Within r2SCAN, Hg6Si2O7 (space group C2/m) is found to have an avg. Bader charge (Hg) of 0.59 e, an avg. Bader charge (Si) of 3.31 e and an avg. Bader charge (O) of -1.45 e.
Pd4Ba3Sb4 (space group C2/m) was studied in r²SCAN+rVV10, where its Ba 5d contribution to N(EF) in states per eV per Ba atom equals 0.36, its Pd 4d contribution to N(EF) in states per eV per Pd atom equals 0.33, its Sb 5s contribution to N(EF) in states per eV per Sb atom equals 0.029 and its Sb 5p contribution to N(EF) in states per eV per Sb atom equals 0.52.
Nb4InC2Bi (space group P-6m2) was studied in r2SCAN, where its In-site Vzz equals -23.5 ×10²¹ V/m², its η of the EFG at In equals 0.00, its magnitude of the In quadrupole coupling constant equals 438 MHz, its In NQR frequency ν_NQR (highest line) equals 73.0 MHz, its C-site Vzz equals 0.14 ×10²¹ V/m² and its η of the EFG at C equals 0.00.
Ga2Zn3Sr3 (space group Cmcm) was studied in r2SCAN, where its position of the reflectivity dip equals 440 nm and its minimum reflectance of the dip equals 48 %.
InSc4SiN2 (space group P-6m2) was studied in r2SCAN, where its G-modulus equals 83.4 GPa, its Young modulus equals 203 GPa, its transverse contraction ratio equals 0.22, its theoretical density equals 4.53 g/cm^3, its hydrostatic bulk modulus equals 120 GPa and its AU equals 0.01.
Within r2SCAN, SnRh2Ca2 (space group Immm) is found to have a Rh 4d orbital occupancy per atom of 8.7, a centre of gravity of the occupied Rh 4d states with respect to the Fermi energy of -2.05 eV, a Sn 5s orbital occupancy per atom of 1.6, a centre of gravity of the occupied Sn 5s states with respect to the Fermi energy of -7.85 eV, a Sn 5p orbital occupancy per atom of 3.0 and a centre of gravity of the occupied Sn 5p states with respect to the Fermi energy of -3.14 eV.
NaBC4N4 (space group Fd-3m) was studied in r2SCAN, where its B 2p orbital occupancy per atom equals 2.3, its occupied B 2p band center relative to the valence band maximum equals -4.29 eV, its C 2p orbital occupancy per atom equals 2.5, its occupied C 2p band center relative to the valence band maximum equals -1.50 eV, its N 2p orbital occupancy per atom equals 3.5 and its occupied N 2p band center relative to the valence band maximum equals -0.66 eV.
ZnNiCoZr (space group F-43m) was studied in r2SCAN, where its G-modulus equals 63.9 GPa, its Young modulus equals 168 GPa, its transverse contraction ratio equals 0.31, its theoretical density equals 8.18 g/cm^3, its hydrostatic bulk modulus equals 151 GPa and its AU equals 0.38.